First-principles data

- Y2H2Se3S (Pm): MACE-MPA-0+D3(BJ) (machine-learned potential) E_form -1.3 eV per atom
- monoclinic YScAl2N4 (P2/m), (001)-plane biaxial strain: +1.2%: mBEEF V/N 11 Å3/atom
- orthorhombic Sc2Se2Te (Immm): LDA (remark: doubtful: the gap is so narrow that the bands may be inverted) harmonic mean of the directional hole effective masses 0.199 m_e
- orthorhombic MgO2 (Immm): AFQMC atomisation energy per atom 4.087 eV per atom; vs observed: MgO2 (Pa-3): cohesive energy = 303.6 kcal/mol (single crystal, atomization enthalpy at 298.15 K)
- Ga5P4As (I-4): r2SCAN (remark: doubtful) electron band mass 0.31 m_e
- tetragonal Ag2Au (I4/mmm), (001)-plane biaxial strain: +3%: HSE06 density of states within about 0.2 eV of the Fermi energy 0.240 states/eV per atom, Fermi-surface average of v_F 12.54 10⁵ m/s, average in-plane normal stress (+ tensile, − compressive) 2.709 GPa
- trigonal Zr3S2Se4 (P-3m1), (0001)-plane biaxial strain: +1%: r2SCAN+rVV10 theoretical lowest direct band-gap energy E_dir 1.050 eV
- monoclinic Zn2HgAsI3 (Pm): PET-OMAD-S (machine-learned potential) min. optical phonon freq. at Γ (imag. as negative) 24.34 cm^-1
- tetragonal NaBVO4 (I-4): r2SCAN+D3(BJ) maximum local spin moment 0.810 Bohr magnetons
- AlInS2Se (Cc): PET-OMat-S (machine-learned potential) E_form -0.8 eV per atom
- tetragonal CaLa2Zn (P4/mmm): MS-PBEl E_form -0.1 eV per atom
- SnPbS2 (Pm): rev-vdW-DF2 E_form -0.6 eV per atom
- tetragonal MgAg4Zn2Ga (P4/mmm): r2SCAN V/N 16 Å3/atom
- rhombohedral ordered In0.5Ga0.5P0.5Sb0.5 (R3m): SG4 V/N 27 Å3/atom
- cubic spinel ZnGa2O4: PET-MAD-S 1.6 (machine-learned potential) mean phonon thermal conductivity κ_ph at a temperature of 300 K 21.15 W/(m·K), isotropic average of the lattice thermal conductivity tensor at 300 K in the absence of isotopic disorder 21.54 W/(m·K); vs observed: thermal conductivity = 22.1 W/(m K) (spinel, single crystal, 298 K)
- monoclinic Sr2Hf3S8 (C2/m): PBEsol V/N 25 Å3/atom